At the HSE06 hybrid DFT level, BaSbAsP [Cm] shows a BaAs₂P–BaSb₂P mixing energy (C2/m endmembers as reference) of 13.78 meV atom⁻¹.